Simulation summary

According to r2SCAN+D3(BJ)-ATM, a Li-on-Ag substitution (site 1 of 2) in Ag4Al5 in P-1 (1 in 16) (remark: doubtful: it includes the strain energy of another functional's geometry) has a substitution energy of -0.44 eV.

According to BLYP, a Hf-on-Y substitution (site 3 of 3) in Y5ScN6 in C2/m (1 in 15) (remark: doubtful: it includes the strain energy of another functional's geometry) has a substitution energy of -0.54 eV.

At the SOGGA level, a Se-on-Te substitution (site 4 of 5) in Hg3Zn2Te5 in Cm (1 in 15) (remark: doubtful: it includes the strain energy of another functional's geometry) shows a substitution energy of -0.14 eV.

At the PBEsol level, Ru substituting for Ta (10-fold site) in Ta2Si in Pnma (1 in 16) shows a substitution energy of 0.53 eV.

According to LDA, Mn substituting for Co (next to 3 Ga and 6 Zr) in Zr3Co2Ga4 in P-6 (1 in 6) (remark: doubtful: it includes the strain energy of another functional's geometry) has a substitution energy of 0.79 eV.

According to optPBE-vdW, a Cl-on-Se substitution in Pb2Sn2SeTe3 in P1 (1 in 4) (remark: doubtful) has a substitution energy of -0.39 eV.

At the HSE06 level, Cl substituting for C in Mg2C in Fm-3m (1 in 16) (remark: doubtful: it includes the strain energy of another functional's geometry) shows a substitution energy of 2.03 eV.

According to PBEsol, Ag substituting for Sr in Sr2SnO4 in P42/ncm (1 in 8) has a substitution energy of 7.04 eV.